First-principles data

Within HSE06 hybrid DFT, vanadium incorporated on the Si sublattice in TaSi₂ (No. 151) (site fraction 1/18) is found to have a substitutional energy of 1.33 eV.